{"compound": "Li5Tl4Ag4Zn2In5S20", "space_group": "I-4", "method": "r²SCAN+rVV10", "computed Eg (direct) [eV]": 0.57}
{"compound": "TiO(NO3)2", "space_group": "I2_12_12_1", "method": "r²SCAN+U+rVV10", "computed electronic band gap [eV]": 2.9}
{"compound": "In8SeS5Cl6", "space_group": "P31m", "method": "r²SCAN+rVV10", "enthalpy of formation [eV per atom]": -1.0}
{"compound": "Fr3WAsSe3", "space_group": "Pnma", "system": "(0 1 1) slab", "method": "r²SCAN", "surface energy γ [J/m^2]": 0.2}